formula, system, method, remark, forward barrier from the local minimum just before the transition state [eV], reverse barrier from the local minimum just after the transition state [eV]
reaction H2O* + I* → HI* + OH* on η2-CuAl(001), -, non-spin-polarized r2SCAN+rVV10//rev-vdW-DF2, the same calculation in rev-vdW-DF2 missed its lab check; these minima needn't be the lowest, 1.435, 0.029
reaction Cu(vtms)* → Cu* + vtms* on θ-CuAl2(101), "vtms: vinyltrimethylsilane, SiC5H12", non-spin-polarized r2SCAN+rVV10//rev-vdW-DF2, the same calculation in rev-vdW-DF2 missed its lab check; these minima needn't be the lowest, 0.509, 0.225
reaction NH* + O* → OH* + N* on Ni2Al3(10-11), -, non-spin-polarized r2SCAN+rVV10//rev-vdW-DF2, the same calculation in rev-vdW-DF2 missed its lab check; these minima needn't be the lowest, 0.667, 1.720
reaction CH2NH* → CH2N* + H* on C54-TiSi2(131), -, non-spin-polarized r2SCAN+rVV10//rev-vdW-DF2, the same calculation in rev-vdW-DF2 missed its lab check; these minima needn't be the lowest, 1.243, 0.532
step in which adsorbed CHCHCCHCCH and adsorbed O react to give adsorbed CHCCHCCHC and adsorbed OH on Rh(100), -, non-spin-polarized r2SCAN+rVV10//rev-vdW-DF2, the same calculation in rev-vdW-DF2 missed its lab check; these minima needn't be the lowest, 0.691, 0.470